{"compound": "amorphous InGaZnO4 of low density (4.75 g/cm³)", "system": "Ga atom (bonded to 4 O at 1.83 to 1.87 Å) (the lower in coupling of 2 such), defect-free, quenched sample 5", "method": "r²SCAN with semicore states", "remark": "such values missed their lab check; a learned potential made the glass", "C_Q(⁷¹Ga) [MHz]": -11.3}